Calculations on Hf6CuSb2 (P-62m) with r²SCAN (remark: metallic, and in good metals electrons carry most of the heat) yield a K/G of 1.83, a P-wave velocity V$_P$ of 4.27 km s⁻¹, a shear-wave speed c$_s$ of 2.40 km s⁻¹, an average elastic wave velocity v$_m$ of 2.67 km s⁻¹, a θ$_D$ of 290 K and a minimum lattice thermal conductivity of 0.67 W/mK.